Simulation summary

a 4-atom Nb cluster on monolayer WSe2, lowest form found, unreacted with the surface; r2SCAN+rVV10 (remark: this method missed its lab check); binding energy per atom against isolated adatoms (positive if bound): 2.06 eV; energy to detach one atom as an isolated adatom: 3.08 eV; energy per atom relative to the bulk metal: 3.01 eV; binding energy per atom against free atoms (positive if bound): 3.75 eV; energy to split into adsorbed clusters of 2 and 2 atoms: 4.29 eV
3-atom nickel nucleus on the clean NiAl(110) surface, lowest-energy geometry found, no chemical reaction with the support; r2SCAN+rVV10 (remark: this method missed its lab check); binding energy per atom against isolated adatoms (positive if bound): 0.25 eV; energy to detach one atom as an isolated adatom: 0.52 eV; energy per atom relative to the bulk metal: 0.95 eV; binding energy per atom against free atoms (positive if bound): 3.90 eV
Rh_2 on clean monoclinic HfO₂(1̄11), lowest-energy geometry found, no chemical reaction with the support; PBEsol (remark: the same calculation in r2SCAN+rVV10 missed its lab check; rests on an intact structure that is metastable against reacting with the surface); binding energy per atom against isolated adatoms (positive if bound): 0.83 eV; energy to detach one atom as an isolated adatom: 1.66 eV
2-atom Pt cluster on Ru(0001), with a full layer of H in fcc hollows, most stable structure found, including reactions with the surface; RPBE (remark: the same calculation in r2SCAN+rVV10 missed its lab check; it reacts with the surface, and a lower structure may well be missing); binding energy per atom against isolated adatoms (positive if bound): 0.59 eV; energy per atom relative to the bulk metal: 0.49 eV; binding energy per atom against free atoms (positive if bound): 4.34 eV
W_5 on NH-terminated TiN(111), NH filling every site of the next N layer, lowest-energy geometry found, no chemical reaction with the support; RPBE (remark: the same calculation in r2SCAN+rVV10 missed its lab check; rests on an intact structure that is metastable against reacting with the surface; an idealized termination); binding energy per atom against isolated adatoms (positive if bound): 1.04 eV; energy per atom relative to the bulk metal: 2.88 eV; binding energy per atom against free atoms (positive if bound): 4.78 eV; energy to split into adsorbed clusters of 3 and 2 atoms: 2.26 eV
Ru_3 cluster on H-terminated 4H-SiC(0001) (one H per top-layer Si atom), most stable structure found, including reactions with the surface; rev-vdW-DF2 (remark: the same calculation in r2SCAN+rVV10 missed its lab check; it reacts with the surface, and a lower structure may well be missing); binding energy per atom against isolated adatoms (positive if bound): 1.44 eV; energy per atom relative to the bulk metal: 2.45 eV; binding energy per atom against free atoms (positive if bound): 4.71 eV
2-atom rhodium nucleus on the clean TaC(100) surface, lowest-energy geometry found, no chemical reaction with the support; RPBE (remark: the same calculation in r2SCAN+rVV10 missed its lab check); binding energy per atom against isolated adatoms (positive if bound): 0.23 eV; energy to detach one atom as an isolated adatom: 0.45 eV; energy per atom relative to the bulk metal: 0.53 eV; binding energy per atom against free atoms (positive if bound): 4.46 eV
3-atom rhodium cluster on an unsupported MoS₂ monolayer with one out of 16 upper-layer S atoms missing, lowest-energy geometry found, no chemical reaction with the support; r2SCAN+rVV10 (remark: this method missed its lab check; each separated part has a vacancy of its own); binding energy per atom against isolated adatoms (positive if bound): -0.46 eV; energy to detach one atom as an isolated adatom: -0.15 eV